Calculated properties

compound & symmetry & case & functional & remark & magnetic moment [μB per atom] \\
\hline
IrNi$_3$(110) slab & P4/mmm & 11.0 Å film & rev-vdW-DF2+SOC & - & 0.32 \\
CoPt$_2$Cu$_2$(10$\bar{1}$1) slab & R$\bar{3}$m & 9.2 Å film & r2SCAN & - & 0.52 \\
MnPbTeO$_6$(11$\bar{2}$0) slab & P312 & 7.7 Å film & HISS & not the ground state & 0.33 \\
RuNi$_4$(010) slab & Immm & 3.5 Å film & PBEsol & - & 0.52 \\
V$_3$C$_2$(0001) slab & R$\bar{3}$c & 6.8 Å film & r2SCAN & - & 0.48 \\
Hf$_2$V$_2$C$_3$(001) slab & C2/m & 14.9 Å film & r2SCAN & - & 0.16 \\
Fe$_2$NiGa(100) slab & I4/mmm & 3.5 Å film & r2SCAN & - & 1.58 \\
HfTiCrIr & I4/mmm & - & r2SCAN & doubtful & 0.23 \\
MgNi$_5$ & - & slab model of the (010) surface, about 11 Å thick, with Pt for the outermost Ni & PBEsol+SOC & - & 0.23 \\
CrIr & P4/mmm & (101) surface, 6.4 Å film & WC & doubtful & 0.33 \\
Rb$_2$LiTiCl$_6$(10$\bar{1}$0) slab & P$\bar{3}$m1 & 6.0 Å film & HSE06 & - & 0.10 \\
Cs2AuMnBr6 & I4/mmm & (100) surface, 7.7 Å film & PBEsol & - & 0.40 \\
CrTaC2 & P4/mmm & (110) surface, 6.5 Å film & HSE06 & doubtful & 0.63 \\
MgMnCu$_2$S$_4$(100) slab & I$\bar{4}$2m & 5.3 Å film & LDA & - & 0.38 \\
Ca$_4$FeO$_5$ & I4/m & - & TASK & - & 0.40 \\
Na$_3$Li$_3$Zn$_2$NiO$_6$ & P31m & - & LDA+U & - & 0.13 \\